DFT results

[r²SCAN+SOC] Ti2RuPtGa2 in P-6m2: mean atomic volume = 14.8 Å³ per atom
[BEEF-vdW] ZrNbCN in P4/mmm: mean atomic volume = 11.8 Å³ per atom